## Ga2AlP2As (Imm2)
DFT-LDA results
remark: doubtful: it includes the strain energy of another functional's geometry
ΔHf: -0.42 eV atom⁻¹

## NiPt₂Ti (I4̄m2, No. 119)
PET-OMat-S (machine-learned potential) results
ΔHf: -0.72 eV atom⁻¹

## AlBiTe₃ (P2₁/m, No. 11)
hybrid DFT (HSE06) results
ΔHf: -0.34 eV atom⁻¹

## CaHAs (Pnma)
PET-MAD-S 1.6 (machine-learned potential) results
ΔHf: -0.82 eV atom⁻¹